Computed values

1. Rh14SiGe in Fmm2: TM (remark: doubtful: it includes the strain energy of another functional's geometry) mixing energy relative to Rh7Ge and Rh7Si in the Pmm2 structure -0.247 meV/atom
2. Al2Cu2AuAgMn2 in P-4m2: AM05 calculated E_gap 0.00 eV
3. B3N2P in I-4m2, (100) face, 4.2 Å slab: PET-OMAD-S (machine-learned potential) surface energy σ 1.76 J/m²
4. Sr3GeO in Pnma, (001) face, 14.1 Å slab: PBEsol+D3 (remark: doubtful: it includes the strain energy of another functional's geometry) surface energy σ 0.98 J/m²
5. Sn2RuY in Cmcm, (001) face, 3.7 Å slab: DFT-r2SCAN surface energy σ 1.28 J/m²
6. MoRuAl4 in Cmmm, (100) surface, 9.0 Å film: DFT-PBEsol vacuum work function 4.42 eV
7. CoIrTa in P6_3/mmc, (10-10) face, 11.0 Å slab: vdW-DF-cx DOS near E_F (about ±0.2 eV) 0.740 states/eV per atom
8. CuPN2 in I-42d, Ni_P center, 1 of 8 replaced: DFT-r2SCAN net spin magnetization integrated over the cell 5 Bohr magnetons, highest spin moment of any atom 1.646 Bohr magnetons
9. In3Ga2AlP4Sb2 in Cm: PET-MAD-S 1.6 (machine-learned potential) average volume per atom 25.8 Å³ per atom
10. Ti5Ge2Si in Fmmm, Ge_Ti^0 center (14-fold site), 32-atom supercell, elemental reference states: MACE-MPA-0 (machine-learned potential) E_form 1.64 eV
11. ScCuGe in P-62m, (10-10) surface, 11.1 Å film: vdW-DF (remark: doubtful) vacuum work function 2.82 eV
12. ZnP2 in Pna2_1, Sn_P center (site 1 of 2), 1 of 16 replaced: DFT-PBEsol calculated highest occupied to lowest unoccupied eigenvalue gap 0.000 eV
13. Cu2Ag5 in C2/m, (100) face, 4.7 Å slab: N12 DOS near E_F (about ±0.2 eV) 0.276 states/eV per atom
14. Sr3SiO5 in P4/ncc, Sb_Si center, 1 of 4 replaced: r2SCAN+rVV10 calculated max. energy gap near E_F 1.995 eV, calculated highest occupied to lowest unoccupied eigenvalue gap 1.033 eV
15. TiRh5Ga4 in P4/mmm, (110) surface, 6.2 Å film: DFT-HSE06 calculated E_gap 0.00 eV
16. Cd2Cu9Ca, (100)-oriented film, ≈8-Å-thick layer: DFT-r2SCAN calculated E_gap 0.00 eV
17. Zn2AuPd8 in C2/m, (001) face, 17.8 Å slab: DFT-HSE06 DOS near E_F (about ±0.2 eV) 0.426 states/eV per atom
18. ordered Sc0.625Al0.375N in P-4, V_N^0 center (next to 2 Al and 2 Sc), 32-atom host supercell: DFT-PBEsol (remark: doubtful: the moment doesn't fit the electron count, so bands are partly filled on this k-mesh) net spin magnetization integrated over the cell 0.722 Bohr magnetons, highest spin moment of any atom 0.061 Bohr magnetons
19. wurtzite MgTe in P63mc, Mo substituting for Mg, 1 in 24: mTASK calculated max. energy gap near E_F 2.372 eV, calculated highest occupied to lowest unoccupied eigenvalue gap 0.804 eV; vs lab value: undoped MgTe (β, wurtzite, P63mc): band gap = 3.49 eV (direct)
20. AlB2PAs2 in Imm2, S substituting for As, 1 in 18: DFT-r2SCAN a 3.520 Å, b lattice parameter 10.52 Å, c 5.092 Å, mean dopant-site bond length (CN = 3) 2.162 Å, per-atom volume change ΔV/V_0 -0.409 %
21. Ni4PtCo4 in I4/mmm: DFT-r2SCAN E_f -0.06 eV atom⁻¹
22. Y2Pt3ZnGa4 in C222, Ni substituting for Pt (4-fold site), 1 in 9: PET-OMat-S (machine-learned potential) substitutional energy 1.02 eV
23. GaSiGe2C3N in Pm: DFT-r2SCAN bulk modulus K 199 GPa
24. Ca3GeN3 in R-3: DFT-r2SCAN elastic modulus C33 138.0 GPa, elastic modulus C44 56.81 GPa, isotropic Poisson ratio (VRH) 0.223, polycrystalline P-wave velocity 6.777 km/s, S-wave velocity of the polycrystalline material 4.049 km/s, θ_D^el 527.0 K